Within sX-LDA, VRbCl6 (C2/m) (remark: doubtful) is found to have a harmonic mean of the directional hole effective masses of 1.575 m0.

Ba2GeO4 (P21/c) was studied in r2SCAN (remark: doubtful), where its harmonic mean of the directional hole effective masses equals 2.481 m0.

Within r2SCAN, SrTe3 (P-42_1m) is found to have a harmonic mean of the directional hole effective masses of 0.865 m0.

TaCu3S3Te (R3m) (ε = +2% along [1-100], all other strain components zero) was studied in rev-vdW-DF2, where its harmonic mean of the directional hole effective masses equals 0.658 m0.